Computed values

Q: What does r²SCAN give for Pt2Ti5Ta (P-4m2, tetragonal)?
A: The atomic volume is 16 Å^3/atom.

Task: estimate the GGA-PBEsol result for Ga4InCu2 (C2/m, monoclinic) (-3% biaxial strain in the (100) plane).
Answer: atomic volume 17 Å^3/atom